r²SCAN+rVV10 predicts that a freestanding Hf₀.₅Zr₀.₅O₂ membrane with (001) faces and 8 cation layers, derived from the polar oIII polymorph (Pca2_1) (polar axis c, Hf and Zr in alternate planes, with 2 × (O replaced by 2 F) on each face per 26 Å² cell, faces named by its polarization as cut) (remark: not checked against measurements; the film left that phase as it relaxed, and what it became depends on the search) has a slab excess energy over the bulk crystal and isolated HF and H₂O at 0 K, divided by the combined area of both faces of -1.418 J/m2, an energy with respect to the bulk monoclinic (P21/c) phase and isolated HF and H₂O molecules at 0 K of -253.2 meV per cation and a vacuum-level shift on going from the negatively to the positively polarised face of 0.00 eV.